First-principles data

Compound, Space group, System, Theory, Remark, Result
Co-Cu compound CoCu₃, "C2/m, monoclinic", -, DFT (r2SCAN), -, shortest interatomic distance 2.485 angstrom
Pd₆InSb (palladium indium antimonide), "P4/mmm, tetragonal", "neutral vacant Sb site, 32-atom cell, from the pure elements", hybrid DFT (HSE06), doubtful: it includes the strain energy of another functional's geometry, defect formation enthalpy ΔH_f 4.0 eV
beta-indium monoselenide, -, "Cu atom occupying an In lattice site, 1 in 16", HSE06+D3, -, lattice parameter a 4.048 angstrom; lattice parameter c 16.79 angstrom; mean distance between the dopant and its 4 nearest neighbours 2.447 angstrom; atomic volume change ΔΩ/Ω_0 -1.484 %
Ba-Zn-Al compound Ba₂Zn₂Al, "C2/m, monoclinic", -, MACE-MPA-0 (machine-learned potential), -, cell volume per atom 30 Å^3/atom
Ta-Ni compound Ta₃Ni, "Pm3̄n, cubic", "neutral vacant Ta site, 32-atom cell", hybrid DFT (HSE06), -, density of states N(E) averaged over approximately E_F ± 0.4 eV 0.583 states/eV per atom
Ba2SrMg, P4mm, "neutral Ba vacancy (12-fold site), 32-atom cell", DFT (r2SCAN), -, average nearest-neighbor outward relaxation at the defect site -0.114 angstrom; largest atomic shift in the host crystal 0.445 angstrom
Hf5CuPb3, P63/mcm, -, r2SCAN-L, -, density of states N(E) averaged over approximately E_F ± 0.4 eV 0.724 states/eV per atom
NpAsS(100) slab, "P4/nmm, tetragonal", 9.5 Å film, PBEsol+D3(BJ), doubtful: it includes the strain energy of another functional's geometry, surface energy σ 2.0 J m-2
Os-Ga compound OsGa₂, "Fddd, orthorhombic", "neutral Ga antisite on the Os site, 36-atom cell, Ga-rich", DFT (r2SCAN), -, defect formation enthalpy ΔH_f 2.9 eV
Pd-Cu compound Pd₃Cu₇, "C2/m, monoclinic", "(100) slab, 12.9 Å film", DFT (r2SCAN), -, density of states N(E) averaged over approximately E_F ± 0.2 eV 0.288 states/eV per atom
Fe₅B₂Si, "Fmmm, orthorhombic", "Al atom occupying a Si lattice site, 1 in 4", DFT-PBEsol, -, ΔE_sub 1.2 eV
GeSiCSn, "Pm, monoclinic", -, HISS, -, density of states N(E) averaged over approximately E_F ± 0.4 eV 0.080 states/eV per atom
Sr2SiO4, Fddd, "(001) surface, 6.4 Å film", DFT (r2SCAN), -, ionization potential (IP) 6.0 eV
Ta-Pd-Bi compound TaPd₆Bi, "P4/mmm, tetragonal", "neutral Pd antisite on the Bi site, 32-atom cell, from the pure elements", DFT-PBEsol, -, defect formation enthalpy ΔH_f -0.3 eV
AlB₃N₄(112̄0) slab, "R3m, rhombohedral", 5.4 Å film, BEEF-vdW, -, calculated band gap E_g 3.1 eV
Na₂CaPbCl₆ (sodium calcium lead chloride), "R3, rhombohedral", "Se atom occupying a Cl lattice site (site 2 of 2), 1 in 18", DD-r2SCANH, doubtful, calculated maximum gap around the Fermi energy 3.530 eV